DFT results

HSE06 on r²SCAN geometries run on GaN (P63mc) with F on 6.25% of the N sites (2.7×10²¹ cm⁻³), periodic array of neutral dopants, at the undoped r2SCAN lattice, site symmetry m, no spin-orbit coupling (remark: not checked against measurements; another form is close in energy, and other methods may prefer it) finished: calculated VBM-referenced mean energy of the in-gap impurity band (IB) = 1.65 eV, calculated in-gap impurity band minimum (energy above the VBM) = 0.74 eV, calculated upper edge of the in-gap impurity band relative to the VBM = 2.10 eV, occupancy of the in-gap impurity band = 100 %, F site-projected character of the impurity band (IB) within the bandgap = 10 %, degree of localisation of the in-gap impurity band on the atoms neighbouring F = 47 %
r²SCAN run on C (space group Fd-3m), Al on C's site next to a vacancy of C, net spin 0 μB at charge +1 and 1 μB at charge 0 (remark: such energies were too low in their lab check) finished: vertical emission energy for radiative electron capture at charge state +1 = 3.99 eV, optical ionization energy (vertical) for electron detrapping from charge 0 = 4.08 eV, E_em for hole capture at q = 0 (vertical, if radiative) = 0.28 eV, Franck-Condon photoionization energy for hole release from charge +1 = 0.36 eV
r²SCAN+rVV10 run on antipolar o-phase of Hf₀.₅Zr₀.₅O₂ with space group P 2_1/b 2_1/c 2_1/a (Pbca), Hf₁₆Zr₁₆O₆₄ SQS supercell, one configuration, matched to the polar phase's (011) plane at -3% biaxial strain, own lowest-energy orientation finished: volume per cation site = 32.27 Å^3, mean in-plane stress (tensile positive) = -12.5 GPa
PBEsol run on Zr diffusion along the Σ5 (210)[001] symmetric tilt grain boundary in fcc Al (remark: the same calculation in r2SCAN missed its lab check; may depend on the cell's width) finished: activation energy difference relative to bulk diffusion, along the easiest direction = -0.66 eV, activation energy in the easiest direction minus the bulk value, plus the segregation energy = -0.98 eV